{"formula": "GaZn2Ag9", "sg": "P4/mmm", "case": "neutral zinc vacancy defect, cell size N_atoms = 24", "xc": "BEEF-vdW", "density of states within about 0.4 eV of the Fermi energy [states/eV per atom]": 0.296}
{"formula": "Ag3SiTe4", "sg": "I-42m", "case": "iodine substituting for tellurium, 1/16 substitution", "xc": "hybrid DFT (HSE06)", "density of states within about 0.4 eV of the Fermi energy [states/eV per atom]": 0.429}
{"formula": "GaRh9W2", "sg": "P4/mmm", "case": "indium substituting for gallium, 1/4 substitution", "xc": "BEEF-vdW", "density of states within about 0.4 eV of the Fermi energy [states/eV per atom]": 0.717}
{"formula": "Al7Ag5", "sg": "P2/m", "case": "neutral silver on the aluminum site (next to 2 Ag and 10 Al), cell size N_atoms = 24", "xc": "DFT (PBEsol)", "density of states within about 0.4 eV of the Fermi energy [states/eV per atom]": 0.326}
{"formula": "Zr2PdZn2", "sg": "P4/mbm", "case": "neutral H interstitial, 30-atom cell", "xc": "hybrid DFT (HSE06)", "density of states within about 0.4 eV of the Fermi energy [states/eV per atom]": 0.518}
{"formula": "B8 aluminum phosphide", "case": "platinum substituting for aluminum, 1/18 substitution", "xc": "DFT (LDA)", "density of states within about 0.4 eV of the Fermi energy [states/eV per atom]": 0.149}
{"formula": "CuPt6Hf", "sg": "P4/mmm", "xc": "SOGGA", "density of states within about 0.4 eV of the Fermi energy [states/eV per atom]": 0.789}
{"formula": "AlNiTh", "sg": "P31m", "case": "germanium substituting for aluminum, 1/9 substitution", "xc": "r2SCAN-L", "density of states within about 0.4 eV of the Fermi energy [states/eV per atom]": 0.588}
{"formula": "Mo7Nb", "sg": "R-3m", "case": "neutral interstitial boron, cell size N_atoms = 32", "xc": "DFT (r2SCAN)", "density of states within about 0.4 eV of the Fermi energy [states/eV per atom]": 0.554}
{"formula": "CuAg2", "sg": "P4/mmm", "case": "neutral interstitial nitrogen, cell size N_atoms = 24", "xc": "DFT (PBEsol)", "density of states within about 0.4 eV of the Fermi energy [states/eV per atom]": 0.310}
{"formula": "lautite (CuAsS)", "xc": "DFT (LDA)", "density of states within about 0.4 eV of the Fermi energy [states/eV per atom]": 0.107}
{"formula": "Y5SnTe4", "sg": "I4/m", "case": "neutral Y vacancy (next to 1 Sn and 5 Te), 30-atom cell", "xc": "DFT (PBEsol)", "density of states within about 0.4 eV of the Fermi energy [states/eV per atom]": 0.379}
{"formula": "ZnMn2C", "sg": "R-3m", "case": "nitrogen substituting for carbon, 1/7 substitution", "xc": "hybrid DFT (HSE06)", "density of states within about 0.4 eV of the Fermi energy [states/eV per atom]": 0.336, "spin polarization near the Fermi level [%]": -10.55, "largest local magnetic moment (spin contribution) [μB]": 3.394}
{"formula": "Ni2Ge (dinickel germanide)", "sg": "P6_3/mmc", "case": "cobalt substituting for nickel (14-fold site), 1/24 substitution", "xc": "vdW-DF-cx", "density of states within about 0.4 eV of the Fermi energy [states/eV per atom]": 0.597}
{"formula": "RhPd3Ge4", "sg": "Pm", "case": "neutral Pd vacancy (site 3 of 3), 32-atom cell", "xc": "rev-vdW-DF2", "density of states within about 0.4 eV of the Fermi energy [states/eV per atom]": 0.299}
{"formula": "PdYBa2O6", "sg": "Fm-3m", "xc": "HSE03", "density of states within about 0.4 eV of the Fermi energy [states/eV per atom]": 0.760}
{"formula": "SnNi6Se2", "sg": "Cm", "xc": "hybrid DFT (HSE06)", "density of states within about 0.4 eV of the Fermi energy [states/eV per atom]": 0.399}
{"formula": "TiZrSe4", "sg": "P2/m", "xc": "optPBE-vdW", "density of states within about 0.4 eV of the Fermi energy [states/eV per atom]": 0.280}
{"formula": "phi-In2Ag", "case": "titanium substituting for indium, 1/16 substitution", "xc": "r2SCAN+rVV10", "density of states within about 0.4 eV of the Fermi energy [states/eV per atom]": 0.432, "spin polarization near the Fermi level [%]": 12.11, "total spin magnetic moment of the cell [μB]": 1.64, "largest local magnetic moment (spin contribution) [μB]": 1.448}
{"formula": "Rh9TaSc2", "sg": "P4/mmm", "xc": "DFT (PBEsol)", "density of states within about 0.4 eV of the Fermi energy [states/eV per atom]": 0.904}
{"formula": "Zn6W", "sg": "Fm-3m", "xc": "DFT (r2SCAN)", "remark": "doubtful", "density of states within about 0.4 eV of the Fermi energy [states/eV per atom]": 0.480}
{"formula": "NiAl2O4", "sg": "I41/amd", "case": "Fe substituting for Al, 1 in 8", "xc": "DFT (PBEsol)", "density of states within about 0.4 eV of the Fermi energy [states/eV per atom]": 0.460, "spin polarization near the Fermi level [%]": -99.18, "total spin magnetic moment of the cell [μB]": 9, "largest local magnetic moment (spin contribution) [μB]": 1.492}
{"formula": "MoRb2Br5I", "sg": "I4mm", "xc": "r2SCAN-L", "density of states within about 0.4 eV of the Fermi energy [states/eV per atom]": 0.370, "spin polarization near the Fermi level [%]": 96.47, "largest local magnetic moment (spin contribution) [μB]": 1.747}
{"formula": "Au4LaBa3", "sg": "P4/mmm", "xc": "DFT (PBEsol)", "density of states within about 0.4 eV of the Fermi energy [states/eV per atom]": 0.733}
{"formula": "Cu8Pt3", "sg": "C2/m", "case": "aluminum substituting for platinum (next to 11 Cu and 1 Pt), 1/9 substitution", "xc": "DFT (PBEsol)", "density of states within about 0.4 eV of the Fermi energy [states/eV per atom]": 0.358}
{"formula": "Pt4S4Se3Te", "sg": "Pm", "case": "Cl substituting for S (site 3 of 4), 1 in 8", "xc": "mBEEF", "density of states within about 0.4 eV of the Fermi energy [states/eV per atom]": 0.226}
{"formula": "AuPtMg2Ba", "sg": "Fmm2", "xc": "hybrid DFT (HSE06)", "density of states within about 0.4 eV of the Fermi energy [states/eV per atom]": 0.361}
{"formula": "In8NiMg2", "sg": "P4/mmm", "case": "neutral magnesium vacancy defect, cell size N_atoms = 33", "xc": "r2SCAN+rVV10", "density of states within about 0.4 eV of the Fermi energy [states/eV per atom]": 0.392}
{"formula": "Ti3Si", "sg": "Cmcm", "case": "bismuth substituting for silicon, 1/8 substitution", "xc": "r2SCAN+rVV10", "remark": "doubtful: the cells may differ in a second way, such as a distortion that only some of them made, so their differences needn't come from the stated change", "density of states within about 0.4 eV of the Fermi energy [states/eV per atom]": 0.941}
{"formula": "PtNb2Zr", "sg": "Ama2", "xc": "hybrid DFT (HSE06)", "density of states within about 0.4 eV of the Fermi energy [states/eV per atom]": 0.500}
{"formula": "AlPtZr", "sg": "P-62m", "xc": "optB88-vdW", "density of states within about 0.4 eV of the Fermi energy [states/eV per atom]": 0.610}
{"formula": "Ir2AuTe4", "sg": "Fd-3m", "case": "neutral Ir vacancy, 56-atom cell", "xc": "hybrid DFT (HSE06)", "density of states within about 0.4 eV of the Fermi energy [states/eV per atom]": 0.372}